Simulation summary

We ran HSE on Nb on Hf's site next to Si on Hf's site in monoclinic HfO2 (P21/c) (net spin 1 μB at charge 0 and 2 μB at charge -1, in a metastable form at charge 0) (remark: such barriers missed their lab check, and real ones can be far lower) and found that its classical thermal barrier for electron capture from the 1D configuration-coordinate model, starting charge state 0 is 0.08 eV and its Eb (Marcus), electron capture, q = 0 is 0.07 eV.

We ran r²SCAN on C on O's site next to a vacancy of O in β-Ga2O3 (C2/m) (on the O site with 4 Ga neighbours at a mean 2.01 Å and the O site with 3 Ga neighbours at a mean 1.87 Å, net spin 0 μB at charge +2 and 1 μB at charge +1, in a metastable form at charge +1) (remark: one charge is never the lowest (negative U); one vibration describes it poorly; the host also self-traps holes; such barriers missed their lab check, and real ones can be far lower) and found that its classical barrier for hole capture at charge state +1 (configuration-coordinate diagram) is 0.06 eV.